{"formula": "amorphous In-Ga oxide (In:Ga = 1:2)", "case": "O atom (bonded to 2 In and 1 Ga; 2.78 Å from the defect) at an O vacancy (charge 0; the missing O was bonded to 4 In; nearest metals In at 1.9 Å, In at 2.1 Å, In at 2.2 Å, Ga at 3.3 Å and In at 3.6 Å)", "xc": "LAK on r2SCAN geometries", "remark": "such values missed their lab check; a learned potential made the glass", "C_Q(¹⁷O) [MHz]": 5.19}
{"formula": "the third intermediate in the aqueous cleavage of the Si-Si bond of SiH2(OH)-SiF3 (a cluster model of silicon) by HF2⁻", "case": "3 further explicit waters, etchant at 1 mol/L, associative path; at this point: with the bond broken and a new group on the center", "xc": "ωB97M-V/SMD//B3LYP-D4", "IAO partial charge of the central Si [e]": 1.45, "leaving Si atom charge (IAO) [e]": 0.97}
{"formula": "amorphous In-Ga-Zn oxide (In:Ga:Zn = 1:1:4)", "case": "Zn atom (bonded to 4 O; to 5 O without the defect; 3.92 Å from the defect) at interstitial H (charge +1; as a hydroxyl; nearest metals Zn at 2.5 Å, Zn at 2.5 Å, In at 2.6 Å, Zn at 2.7 Å and In at 2.7 Å)", "xc": "LAK on r2SCAN geometries", "remark": "such values missed their lab check; a learned potential made the glass; includes a lasting rearrangement of the glass", "nuclear quadrupole coupling constant C_Q of ⁶⁷Zn [MHz]": 26.1}
{"formula": "amorphous SiO2 with 4.1 OH per nm²", "case": "reaction O-[C4H12NSi]* + HfCp2Cl2 → O-Hf(C5H5)2Cl* + [C4H12NSi]Cl (HfCp2Cl2 = dichlorobis(cyclopentadienyl)hafnium) at a full inhibitor layer of bis(dimethylamino)dimethylsilane (bound by SiMe2(NMe2)2 + H* → SiC4H12N* + C2H7N; 2.1 per nm²), 1.45 nm² cell, gas at 10 Pa", "xc": "transition-state theory on rev-vdW-DF2//r2SCAN+rVV10", "remark": "not checked against measurements; a higher saddle may lie on the way; one patch of a glass that a learned potential made; the slab has a lower form; with estimated vibrations", "log10 of the net rate per site in s⁻¹ at 150 °C, ignoring competing reactions": -31.5, "log10 of the net rate per site in s⁻¹ at 250 °C, ignoring competing reactions": -26.1, "log10 of the net rate per site in s⁻¹ at 350 °C, ignoring competing reactions": -22.4}
{"formula": "B–O bond cleavage in BF₂-OSi(OH)₃ (a borosilicate glass cluster model) by H₃PO₄ in aqueous solution", "case": "1 M etchant, 3 more waters treated explicitly, associative channel", "xc": "B3LYP-D4/C-PCM", "remark": "this method missed its lab check; rough, as its top isn't a saddle", "ΔG at 25 °C from the lower to the upper of the two points defining the ωB97M-V barrier [kJ mol⁻¹]": 75.7}
{"formula": "substitutional defect B_Te in an unsupported 2H-MoTe₂ sheet one monolayer thick", "xc": "rev-vdW-DF2", "remark": "a lower bound, as the guest's own compounds aren't counted; not checked against measurements", "formation energy of the neutral defect (Mo-rich, B from α-B) [eV]": 2.15, "formation energy of the neutral defect (Te-rich, B from α-B) [eV]": 2.42}
{"formula": "Ga-doped rutile TiO₂ with 2 Ga replacing Ti and 1 O vacancy per 8 formula units", "case": "most energetically favorable configuration examined, (101) film epitaxially constrained to the IrO₂ lattice, symmetry P1", "xc": "r2SCAN+rVV10", "remark": "not checked against measurements; for one orientation of the dopants", "ECoN(Ti)": 5.7, "largest deviation of Ti from its ideal lattice site [Å]": 0.30, "largest deviation of O from its ideal lattice site [Å]": 0.25}
{"formula": "dimer-reconstructed clean (100) surface of germanium, p(2×2) with buckled dimers", "case": "etch step CF4(g) → CF3 (on 1 Ge) + F (on 1 Ge) (CF4 breaking its C-F bond), lateral cell area of 1.28 nm²", "xc": "HSE06-D3(BJ)//r2SCAN+rVV10", "remark": "not checked against measurements", "E(TS) − E(adsorbed state) [eV]": 2.06, "TS energy relative to separated reactants [eV]": 1.90, "Ea,rev [eV]": 3.13, "effective activation energy Ea,eff (largest uphill climb from any state to a later one) [eV]": 2.06}
{"formula": "a-Y₂O₃", "case": "reaction Y-O + H2O → Y-OH + H-O of one molecule with one Y-O bond, one site picked for a low TS, d(Y–O) = 3.91 Å, CN(attacked Y) = 5 O, CN(leaving O) = 3 Y, ∠Y–O–Y = 81°, 89°, 136° to the bond", "xc": "r2SCAN+rVV10", "remark": "a learned potential made the glass; other bonds change too; the molecule falls apart with no barrier; the attacked bond doesn't fully break; counted from a lower form of the glass", "change in zero-point energy on reaction (from the free molecule and the empty glass) [eV]": 0.05}
{"formula": "single Ca adatom on suspended graphene with a tetravacancy made by removing one C atom and its three neighbours, each of its 6 edge atoms terminated by one H", "case": "adsorbed state, 74-atom supercell of the sheet", "xc": "r2SCAN+rVV10", "work function Φ from the vacuum level on the atom's side [eV]": 3.62}
{"formula": "amorphous In-Zn oxide (In:Zn = 1:5)", "case": "Zn atom (bonded to 4 O; 3.03 Å from the defect) at an O vacancy (charge +2; the missing O was bonded to 4 Zn; nearest metals Zn at 1.7 Å, Zn at 2.1 Å, Zn at 2.9 Å, Zn at 2.9 Å and Zn at 3.0 Å)", "xc": "LAK on r2SCAN geometries", "remark": "such values missed their lab check; a learned potential made the glass", "nuclear quadrupole coupling constant C_Q of ⁶⁷Zn [MHz]": -13.8}
{"formula": "amorphous HfOF₂", "case": "reaction Hf* + 4 F* + 3 CH4(g) → Hf vacancy + HfF(CH3)3(g) + 3 HF(g) at a top Hf atom (originally bonded to 6 F), lateral cell area of 1.39 nm²", "xc": "r2SCAN+rVV10", "remark": "this method missed its lab check on which materials etch; one site of one small amorphous model", "net reaction energy per atom removed [eV]": 10.19}